Simulation summary

Q: What does r2SCAN give for NbNi9Al2 (#123)?
A: The interband ε2 (0.5 eV) is 26, the interband ε2 (0.75 eV) is 46, the interband ε2 (1 eV) is 54, the interband ε2 (1.25 eV) is 64, the interband ε2 (1.5 eV) is 60 and the interband ε2 (2 eV) is 29.

Q: What does r2SCAN give for Cu2AgAu3 (#123)?
A: The interband ε2 (0.5 eV) is 26, the interband ε2 (0.75 eV) is 14, the interband ε2 (1 eV) is 8.7, the interband ε2 (1.25 eV) is 3.9, the interband ε2 (1.5 eV) is 2.1 and the interband ε2 (2 eV) is 4.8.

Q: What does r2SCAN give for BaNi5Sb3 (#63)?
A: The interband ε2 (3 eV) is 6.5 and the interband ε2 (5 eV) is 7.5.

Q: What does r2SCAN give for Ti4ON3 (#221)?
A: The interband ε2 (3 eV) is 2.0 and the interband ε2 (5 eV) is 4.9.

Q: What does r2SCAN give for ScMg2 (Cmcm)?
A: The interband ε2 (3 eV) is 11 and the interband ε2 (5 eV) is 3.8.

Task: estimate the r2SCAN result for Pt9ZnSb2 (#123).
Answer: interband ε2 (0.5 eV) 23, interband ε2 (0.75 eV) 23, interband ε2 (1 eV) 22, interband ε2 (1.25 eV) 22, interband ε2 (1.5 eV) 34 and interband ε2 (2 eV) 37

Task: estimate the r2SCAN result for CeBe13 (Fm-3c).
Answer: interband ε2 (3 eV) 14 and interband ε2 (5 eV) 12

Q: What does r2SCAN give for CaY4S6 (#63)?
A: The interband ε2 (0.5 eV) is 5.5, the interband ε2 (0.75 eV) is 4.0, the interband ε2 (1 eV) is 5.3, the interband ε2 (1.25 eV) is 5.4, the interband ε2 (1.5 eV) is 3.6 and the interband ε2 (2 eV) is 3.4.

Q: What does r2SCAN give for Ni2PdZn8 (C2/m)?
A: The interband ε2 (3 eV) is 14 and the interband ε2 (5 eV) is 7.4.

Task: estimate the r2SCAN result for Ba3GaAlSi2 (#44).
Answer: interband ε2 (3 eV) 13 and interband ε2 (5 eV) 6.3

Q: What does r2SCAN give for La4Co2Cu (#63)?
A: The interband ε2 (0.5 eV) is 96, the interband ε2 (0.75 eV) is 58, the interband ε2 (1 eV) is 38, the interband ε2 (1.25 eV) is 34, the interband ε2 (1.5 eV) is 33 and the interband ε2 (2 eV) is 23.

Q: What does r2SCAN give for MnCu3 (I4/mmm)?
A: The interband ε2 (0.5 eV) is 40, the interband ε2 (0.75 eV) is 21, the interband ε2 (1 eV) is 12, the interband ε2 (1.25 eV) is 14, the interband ε2 (1.5 eV) is 12 and the interband ε2 (2 eV) is 10.

Task: estimate the r2SCAN result for Pd2CuSn (#59).
Answer: interband ε2 (0.5 eV) 44, interband ε2 (0.75 eV) 17, interband ε2 (1 eV) 8.4, interband ε2 (1.25 eV) 5.5, interband ε2 (1.5 eV) 5.5 and interband ε2 (2 eV) 7.9

Q: What does r2SCAN give for Zr2As2TeS (#44)?
A: The interband ε2 (3 eV) is 12 and the interband ε2 (5 eV) is 13.

Q: What does r2SCAN give for Mg3Sb (#221)?
A: The interband ε2 (3 eV) is 18 and the interband ε2 (5 eV) is 3.4.

Task: estimate the r2SCAN result for SrMgPt2Zn (#119).
Answer: interband ε2 (3 eV) 11 and interband ε2 (5 eV) 4.0

Task: estimate the r2SCAN+rVV10 result for AgAu2GeTe4 (I-42m).
Answer: interband ε2 (0.5 eV) 5.8, interband ε2 (0.75 eV) 8.3, interband ε2 (1 eV) 15, interband ε2 (1.25 eV) 11, interband ε2 (1.5 eV) 8.7 and interband ε2 (2 eV) 5.0

Task: estimate the r2SCAN result for ErTl (#221).
Answer: interband ε2 (0.5 eV) 17, interband ε2 (0.75 eV) 35, interband ε2 (1 eV) 48, interband ε2 (1.25 eV) 38, interband ε2 (1.5 eV) 28 and interband ε2 (2 eV) 25

Task: estimate the r2SCAN result for NiIn3 (Pnma).
Answer: interband ε2 (0.5 eV) 75, interband ε2 (0.75 eV) 63, interband ε2 (1 eV) 56, interband ε2 (1.25 eV) 52, interband ε2 (1.5 eV) 42 and interband ε2 (2 eV) 27

Q: What does r2SCAN give for Ta4MnFe3 (#123)?
A: The interband ε2 (0.5 eV) is 53, the interband ε2 (0.75 eV) is 28, the interband ε2 (1 eV) is 22, the interband ε2 (1.25 eV) is 28, the interband ε2 (1.5 eV) is 27 and the interband ε2 (2 eV) is 29.

Q: What does r2SCAN give for FeRh2Pt (#25)?
A: The interband ε2 (3 eV) is 15 and the interband ε2 (5 eV) is 5.3.

Task: estimate the r2SCAN result for Sc2AgSn (#225).
Answer: interband ε2 (0.5 eV) 28, interband ε2 (0.75 eV) 23, interband ε2 (1 eV) 27, interband ε2 (1.25 eV) 28, interband ε2 (1.5 eV) 27 and interband ε2 (2 eV) 14

Task: estimate the r2SCAN result for Ba2Ag4SnGe3 (#115).
Answer: interband ε2 (0.5 eV) 50, interband ε2 (0.75 eV) 31, interband ε2 (1 eV) 32, interband ε2 (1.25 eV) 16, interband ε2 (1.5 eV) 9.8 and interband ε2 (2 eV) 7.3

Task: estimate the r2SCAN result for Sr2Rh4IrSn3 (#115).
Answer: interband ε2 (3 eV) 11 and interband ε2 (5 eV) 5.1